crystal	symmetry	functional	mean on site force constant (La) [N/m]	mean on site force constant (Y) [N/m]	mean on site force constant (Se) [N/m]
Y3LaSe6	P21/m	r2SCAN+rVV10	103	120	98